Calculated properties

chromium selenide bromide [Pmmn], 2D sheet, 2-layer stack; DFT (LDA); calculated energy gap 0.00 eV